First-principles data

1. gas-phase reaction CoCp(CO)(PH3) → CoCp(CO) + PH3: PBE0-D3(BJ) Co-P distance to the leaving ligand in the reactant 2.092 Å, total Wiberg-Mayer bond order to the leaving ligand 0.66, relaxed force constant of the bond that breaks 210 N/m, Bader charge on the leaving ligand in the reactant 0.15 e, electronic dissociation energy to unrelaxed fragments 119 kJ/mol